{"formula": "tetragonal rubidium sodium lithium selenide Rb2NaLiSe2", "sg": "P-4m2, #115", "case": "at the lattice parameters of Cs2NaLiSe2", "xc": "G0W0+BSE", "n_BSE(589 nm)": 2.108}
{"formula": "trigonal cobalt zinc silicide Co2Zn2Si", "sg": "P-3m1, #164", "xc": "MACE-MPA-0 (machine-learned potential)", "elastic constant C44 [GPa]": 65.34, "Hill-averaged Poisson ratio": 0.315, "polycrystalline P-wave velocity [km/s]": 5.677, "speed of sound (shear waves, polycrystal) [km/s]": 2.951, "elastic-constant Debye temperature T_D [K]": 415.5}
{"formula": "rhombohedral Sb3GaS3Se3", "sg": "R3, #146", "xc": "LDA", "effective mass of electrons [m₀]": 0.65}
{"formula": "Ba2O8I3Br", "sg": "C2", "xc": "HSE", "remark": "doubtful: it includes the strain energy of another functional's geometry", "mixing energy relative to BaO4Br2 and BaO4I2 in the Ccce structure [meV/atom]": 0.077}
{"formula": "orthorhombic tin germanide SnGe", "sg": "Pmma, #51", "case": "external pressure of 6 GPa", "xc": "PET-OMat-S (machine-learned potential)", "atomic volume [Å3/atom]": 27.1}
{"formula": "SrTe2", "sg": "C2/c", "xc": "HSE", "atomic volume [Å3/atom]": 36.8}
{"formula": "tetragonal iron thiogermanate", "sg": "I-42m, #121", "xc": "PBEsol+DMFT", "largest local d moment surviving at long times in the paramagnet [Bohr magnetons]": 3.542, "maximum equal-time d-shell moment [Bohr magnetons]": 3.625}
{"formula": "trigonal MoSn3S7Se", "sg": "P3m1, #156", "xc": "mTASK", "DOS near E_F (about ±0.4 eV) [states/eV per atom]": 0.189}
{"formula": "tetragonal intermetallic Hf2TiAl", "sg": "P4/mmm, #123", "xc": "HSE", "remark": "doubtful: it includes the strain energy of another functional's geometry", "formation energy per atom [eV per atom]": -0.20}
{"formula": "rhombohedral caesium dichlorobromide", "sg": "R-3m, #166", "xc": "vdW-DF2", "remark": "without LO-TO splitting", "ω_max(Γ) [1/cm]": 234}
{"formula": "tetragonal barium palladium zinc silicide BaPdZn2Si", "sg": "I4mm, #107", "xc": "GGA-PBEsol", "remark": "without LO-TO splitting", "ω_max(Γ) [1/cm]": 285}
{"formula": "monoclinic GeSi3O8", "sg": "C2/m, #12", "xc": "LDA", "atomic volume [Å3/atom]": 8.1}
{"formula": "monoclinic In4As2NP", "sg": "Cm, #8", "xc": "GGA-PBEsol", "atomic volume [Å3/atom]": 23.8}
{"formula": "tetragonal magnesium gallium tin arsenide MgGa2SnAs4", "sg": "I-42m, #121", "xc": "r²SCAN", "orientationally averaged effective hole mass (harmonic average) [m₀]": 0.148}
{"formula": "tetragonal intermetallic AgSn4", "sg": "I4/mmm, #139", "xc": "GGA-PBEsol", "min. optical phonon freq. at Γ (imag. as negative) [1/cm]": 23.47}
{"formula": "trigonal Sn2SiGe3", "sg": "P3m1, #156", "xc": "PET-MAD-S 1.6 (machine-learned potential)", "elastic constant C44 [GPa]": 27.95, "Hill-averaged Poisson ratio": 0.279, "Vickers hardness predicted by an empirical model [GPa]": 4.487, "polycrystalline P-wave velocity [km/s]": 4.369, "speed of sound (shear waves, polycrystal) [km/s]": 2.421, "elastic-constant Debye temperature T_D [K]": 269.7}